amorphous InGaZnO$_{4}$ with a low mass density of 5.24 g cm⁻³, O atom (bonded to 2 In, 1 Ga and 1 Zn; 2.97 Å from the defect) at interstitial H (charge -1; as H on metal; nearest metals Zn at 1.7 Å, Zn at 1.8 Å, In at 3.1 Å, In at 3.4 Å and Zn at 3.7 Å) by HSE06 on r2SCAN geometries (remark: such values missed their lab check; a learned potential made the glass; the structure isn't a minimum in HSE06; usually not the lowest form at this charge; includes a lasting rearrangement of the glass) => ¹⁷O quadrupole coupling C_Q (eQV_zz/h) 3.07 MHz
amorphous In-Ga-Zn-O (In:Ga:Zn = 2:1:1), Zn atom (bonded to 4 O at 1.91 to 2.03 Å), defect-free, quenched sample 2 by r2SCAN (remark: such values missed their lab check; a learned potential made the glass) => ⁶⁷Zn quadrupolar coupling constant C_Q 24.3 MHz, asymmetry parameter η of the electric field gradient tensor 0.64
gaseous WCl4(OMe2), name: tetrachloro(dimethyl ether)tungsten by ωB97M-V//ωB97X-D3(BJ) (remark: not checked against measurements) => electron affinity E(optimized neutral) − E(optimized anion) 2.05 eV
amorphous In-Ga-Zn oxide (In:Ga:Zn = 4:1:1), H atom (neighbours In at 1.86 Å (which has 4 O), In at 2.21 Å (5 O), In at 2.26 Å (4 O); nearest O at 2.46 and 2.70 Å) at an O vacancy holding two H (charge +2; as one H on metal and a hydroxyl; the missing O was bonded to 4 In; nearest metals In at 2.1 Å, In at 2.2 Å, In at 2.3 Å, In at 2.7 Å and In at 3.6 Å) by LAK on r2SCAN geometries (remark: such values missed their lab check, which had only other elements; a learned potential made the glass; includes a lasting rearrangement of the glass) => ²H NMR quadrupolar coupling parameter C_Q 0.036 MHz, asymmetry parameter η of the electric field gradient tensor 0.52
AlAs, interstitial H atom (H$_{\mathrm{i}}$), charge -1, C2v symmetry, local vibrational mode: the 4th highest of 4, mostly of atoms other than the defect's H, in a phonon gap by r2SCAN (remark: its lab check passed, but had no case like this; the cell may be too small) => harmonic frequency 239 1/cm
short-circuited Ir(110)/wurtzite AlN(0001)/Ir(110) capacitor, 8 cation planes thick, fcc Ir strained to fit the film, abrupt single-domain model by r2SCAN+rVV10 (remark: the same calculation in HSE06 missed its lab check) => φ$_{Bn}$ at the interface where P points from the electrode into the film 3.34 eV, electron barrier height for polarization directed toward the interface 2.80 eV, Schottky barrier for holes Φ$_{Bp}$ (P away from the contact) 1.57 eV, p-type Schottky barrier with polarisation pointing towards the interface 2.11 eV
amorphous SiO2 with 4.1 OH per nm², reaction O-[C5H13O2Si]* + Hf(OtBu)4 → O-Hf(OtBu)3* + [C5H13O2Si]OtBu (Hf(OtBu)4 = tetrakis(tert-butoxo)hafnium) at a full inhibitor layer of trimethoxy(propyl)silane (bound by Si(nPr)(OMe)3 + H* → SiC5H13O2* + CH4O; 2.8 per nm²), less one molecule per cell,, 1.45 nm² cell by optB88-vdW//r2SCAN+rVV10 (remark: not checked against measurements; an unconfirmed saddle; one patch of a glass that a learned potential made; the slab has a lower form) => transition-state energy relative to the separated reactants 0.92 eV
HfF$_{4}$ in the amorphous phase, reaction HfI2* + 2 F* → Hf vacancy + HfF2I2(g) at a top Hf atom (originally bonded to 6 F), 1.39 nm² cell by RPBE//r2SCAN+rVV10 (remark: not checked against measurements; one site of one small amorphous model) => desorption energy (E$_{des}$) of the etch product 0.08 eV
Σ59 (553)[1-10] symmetric tilt grain boundary in bcc W by RPBE (remark: the same calculation in r2SCAN missed its lab check) => GB energy 2.549 J m-2
Si on C's site near the interface of SiO2 on 4H-SiC(11-20), 3.7 Å into the 4H-SiC from interface 2, at a site bonded to 4 Si by HSE06 (remark: one site in one model; a metastable level; includes a wider rearrangement of the stack; not converged with the cell's size; its depth differs with its charge; this method missed its lab check) => vertical transition level for charge +2 to +1 above the VBM of 4H-SiC 2.71 eV, reorganization energy in the final charge state, q = +2 → +1 0.60 eV, vertical transition level for charge +1 to +2 above the VBM of 4H-SiC 1.24 eV, reorganization energy in the final charge state, q = +1 → +2 0.86 eV, total mass-weighted displacement, +2/+1 3.1 amu^½ Å
the aqueous cleavage of the Si-N bond of SiF3-NHSiH3 (a cluster model of silicon nitride) by two HF, 3 further explicit waters, etchant at 1 mol/L, its parts already together, associative path by ωB97M-V/SMD//B3LYP-D4 (remark: this method missed its lab check; no saddle was found, so a constrained structure stands in for it) => electronic energy of TS4 (Si–N bond cleavage) relative to the separated reactants -89.1 kJ mol⁻¹
B(SH)(g) dissociating to B(g) and SH(g) by B2GP-PLYP-D3(BJ)//ωB97X-D3(BJ) (remark: not checked against measurements) => bond dissociation energy (BDE) at 0 K 3.99 eV